Computed values

According to r²SCAN, the (11-20) surface plane of rhombohedral CdMg4S5 (R3m) has an ionization energy of 6.35 eV.

According to r²SCAN, a neutral Y vacancy in cubic Laves phase YCo2 (Fd-3m) (Y-rich) has an E_form of 0.78 eV.